Computed values

DFT-PBE predicts that Al_Ge in GeSi5 [P2/m] (1 out of 4) has a lattice constant a of 6.775 Å, a lattice constant b of 3.892 Å, a lattice constant c of 9.617 Å, a mean distance from the doped site to its 4 nearest neighbours of 2.444 Å and a change in volume per atom of 0.549 %.
PBE+D3(BJ) predicts that Bi_Sn (next to 6 S) in ZrSnS3Te [P3m1] (1 out of 6) has a lattice constant a of 3.743 Å, a lattice constant c of 23.98 Å, a mean distance from the doped site to its 6 nearest neighbours of 2.778 Å and a change in volume per atom of 0.633 %.
DFT-PBEsol gives In_Ti (site 1 of 2) in NbTi3O8 [Cmmm] (1 out of 6) a lattice constant a of 6.583 Å, a lattice constant b of 6.651 Å, a lattice constant c of 6.020 Å, a mean distance from the doped site to its 6 nearest neighbours of 2.132 Å and a change in volume per atom of 2.733 %.
PBE+D3(BJ) gives PtSSe [C2/m] a lattice constant a of 11.54 Å, a lattice constant b of 3.667 Å and a lattice constant c of 6.344 Å.
DFT-PBEsol predicts that S_Cl in CsKHCl [P4mm] (1 out of 8) has a lattice constant a of 4.355 Å, a lattice constant c of 6.793 Å, a mean distance from the doped site to its 6 nearest neighbours of 3.137 Å and a change in volume per atom of -1.083 %.
DFT-PBE predicts that V substituting for Ti in SrTiO3 [Cm] (under +0.75% of biaxial strain in the (11-20) plane, 16.7% V) has a lattice constant a of 5.636 Å, a lattice constant b of 5.529 Å, a lattice constant c of 3.981 Å, a mean distance from the doped site to its 6 nearest neighbours of 1.959 Å and a change in volume per atom of -0.546 %.
In the lab, LiAg (CsCl type, Pm-3m) shows a density of 5.99 g/cm³. DFT-PBE predicts that LiAg [P63/mmc] has a lattice constant a of 2.935 Å, a lattice constant c of 8.898 Å, a density of 5.744 g/cm³, a mean distance to the nearest neighbour of 2.796 Å and a shortest distance between two atoms of 2.796 Å.
PBE+D3(BJ) gives In3GaTeSe3 [P3m1] a lattice constant a of 4.045 Å and a lattice constant c of 16.60 Å.
DFT-PBE predicts that S_Br in ordered LiBr0.75Cl0.25 [Pm-3m] (1 out of 12) has a lattice constant a of 5.432 Å, a mean distance from the doped site to its 6 nearest neighbours of 2.668 Å and a change in volume per atom of 0.285 %.
DFT-PBEsol predicts that Sr2ScNbO6 [P4/mmm] has a lattice constant a of 4.027 Å, a lattice constant c of 8.094 Å, a density of 5.175 g/cm³, a mean distance to the nearest neighbour of 2.124 Å and a mean distance from Nb to its 6 nearest neighbours of 1.984 Å.
DFT-PBE predicts that C_N in HfWN2 [P-6m2] (1 out of 18) has a lattice constant a of 2.969 Å, a lattice constant c of 5.744 Å, a mean distance from the doped site to its 7 nearest neighbours of 2.282 Å and a change in volume per atom of 0.110 %.
PBE+D3(BJ) predicts that Sb substituting for Se (next to 1 Mo and 2 Re) in ReMoS2Se2 [C2/m] (25% Sb) has a lattice constant a of 25.88 Å, a lattice constant b of 3.190 Å, a lattice constant c of 5.558 Å, a mean distance from the doped site to its 3 nearest neighbours of 2.745 Å and a change in volume per atom of 2.898 %.
In experiments on GeSb2Te4 (stable, layered, R-3m), the density is 6.467 g/cm³ (calculated from lattice parameters). rev-vdW-DF2 predicts that GeSb2Te4 [R3m] has a lattice constant a of 4.283 Å, a lattice constant c of 41.23 Å, a density of 6.288 g/cm³, a mean distance to the nearest neighbour of 2.993 Å and a mean spacing of the layers of 13.74 Å.
DFT-PBE gives Ge substituting for Ga in GaAlO3 [R3c] (1 in 8) a lattice constant a of 4.958 Å, a lattice constant c of 13.37 Å, a mean distance from the doped site to its 6 nearest neighbours of 2.083 Å and a change in volume per atom of 1.117 %.
rev-vdW-DF2 predicts that WSnS2Se2 [P3m1] has a lattice constant a of 3.437 Å and a lattice constant c of 12.61 Å.
DFT-PBE gives Bi_Te in FeTeS [Pmn21] (12.5% Bi doping) a lattice constant a of 3.638 Å, a lattice constant b of 4.913 Å, a lattice constant c of 5.875 Å, a mean distance from the doped site to its 4 nearest neighbours of 2.604 Å and a change in volume per atom of 0.716 %.